potassium tetrafluorochlorate (KClF4) (I4/mcm)
functional: G0W0@r2SCAN
calculated Eg (G0W0): 8.06 eV

(02-21)-oriented Ce2NiRh3 surface (R-3m)
functional: r2SCAN meta-GGA
surface formation energy: 1.42 J/m^2

Tb2FeCo2 (Cmce)
functional: r2SCAN meta-GGA
remark: 4f moments left out
net spin moment: 0.00 μB per atom

Bi3Ta12NbO36 (P1)
functional: r2SCAN meta-GGA
modulus of rigidity: 70 GPa
modulus of elasticity in tension: 167 GPa